r2SCAN on HSE06 geometries predicts that sulfur at a substitutional site (S_{C}) in cubic diamond (C) (charge +1, spin 1/2, about C3v symmetry, nucleus: C with 4 C at 1.53 to 1.56 Å, 2.45 Å from the atom with the most spin, mean of 3 alike) (remark: in a test radical the isotropic part was over 25% off the all-electron value) has an isotropic ¹³C hyperfine coupling a of 41.4 MHz and an axial ¹³C hyperfine coupling b (A∥ = a + 2b) of 1.04 MHz.
r2SCAN on HSE06 geometries gives a substitutional vanadium impurity at the silicon site next to a substitutional beryllium impurity at the silicon site in 4H-SiC (4H polytype, charge -2, spin 1/2, on the hexagonal site of Si and the quasi-cubic site of Si, about Cs symmetry, nucleus: C with 3 Si at 1.86 to 1.87 Å and 1 V at 2.09 Å, 2.09 Å from the atom with the most spin) (remark: in a test radical the isotropic part was over 25% off the all-electron value) an isotropic ¹³C hyperfine coupling a of -15.6 MHz and an axial ¹³C hyperfine coupling b (A∥ = a + 2b) of -1.04 MHz.